DFT results

Formula	Space group	System	Functional	Result
MgCd4Te5	I-4m2, no. 119	Te self-interstitial (Te_i)	r2SCAN+rVV10 with HSE06 band edges	no-phonon line energy for electron trapping by the defect in charge state +1 1.41 eV; Franck–Condon shift for electron capture at charge +1 0.22 eV; peak emission energy Eem for electron capture at charge +1 (if radiative) 1.19 eV; emission linewidth at 300 K for electron capture by the +1 charge state 0.26 eV
Cs2Ac2ZrSe6	C2/m	Cr on Zr's site	r2SCAN+rVV10 with HSE06 band edges	ε(+2/+1) − Ev 0.06 eV; Ec − ε(+2/+1) 2.62 eV; ε(+1/−1) − Ev 0.59 eV; Ec − ε(+1/−1) 2.09 eV; ε(−1/−2) − Ev 2.53 eV; Ec − ε(−1/−2) 0.15 eV
hexagonal perovskite Ba5Ta4O15	-	vanadium substituting for Ta, Wyckoff position 2c at (0, 0, 0.31)	HSE06 hybrid DFT	ε(+3/+2) − Ev 0.65 eV; Ec − ε(+3/+2) 3.88 eV; ε(+2/0) − Ev 0.98 eV; Ec − ε(+2/0) 3.55 eV; ε(0/−1) − Ev 3.34 eV; Ec − ε(0/−1) 1.19 eV
AgZnGaS3	Cm	-	r2SCAN with HSE06 band edges	p-type pinning energy E_pin(p) − E_VBM 0.07 eV; n-type Fermi-level limit below the conduction band edge 0.52 eV